Computed values

We ran DFT (LDA) on a two-dimensional crystal of zirconium vanadium sulfide (ZrVS4) and found that its DOS within ~0.2 eV of EF is 0.596 states/eV per atom, its spin polarisation of the electronic states near the Fermi level is 82.87 % and its largest on-site spin moment is 0.928 Bohr magnetons.

We ran DFT-PBEsol on K2Hg3Ge2S8 (C2) (-3% uniaxial strain along [100]) and found that its strain energy per atom is 1.173 meV per atom and its σ (uniaxial, tension positive) is -0.440 GPa.

We ran HSE06@PBE on WTeMo2O12 (Cm) (-1.5% (001) biaxial strain, out-of-plane dimension fixed) and found that its computed direct gap Eg,dir is 2.764 eV.

We ran PET-OMat-S+D3(BJ) (machine-learned potential) on Zn4TeSe2S (P-42m) and found that its elastic tensor component C44 is 38.10 GPa, its Poisson's ratio from the Hill-averaged bulk and shear moduli is 0.308, its isotropic aggregate VP is 4.310 km/s, its shear sound speed (polycrystalline) is 2.272 km/s and its θD from the mean sound velocity is 265.4 K.

When copper aluminium ditelluride (P3m1) (P = 4 GPa) is calculated with DFT-PBEsol, the volume strain εV is -6.074 %.

When a two-dimensional crystal of ordered Sn0.25Ge0.75Se (both in-plane lattice constants changed by -1.6%) is calculated with PBE+SOC, the directional harmonic mean hole mass ⟨1/mh*⟩⁻¹ is 0.158 m₀.

When layered perovskite Sr2MoO4 is calculated with DFT-PBEsol, the lowest optical-branch frequency at the BZ center (negative for an imaginary mode) is 102.2 cm⁻¹.

When LaBiAl2O6 (R32) (+3% biaxial strain in the (0001) plane) is calculated with DFT-PBE, the computed direct gap Eg,dir is 2.484 eV.

When a two-dimensional crystal of HfSeTe is calculated with DFT-r2SCAN, the computed energy gap is 0.31 eV.

When scandium aluminum nitride (Sc2AlN3) (I-4m2) is calculated with DFT-r2SCAN, the computed energy gap is 2.51 eV.

We ran PBE+D3(BJ) on Ta3NbS7Se (P3m1) (-3% biaxial strain in the (0001) plane) and found that its strain perpendicular to the (0001) plane is 1.121 %.

When HfW (R-3m) is calculated with WC (remark: doubtful: it includes the strain energy of another functional's geometry), the E − E(P4/mmm) is 89.21 meV per atom.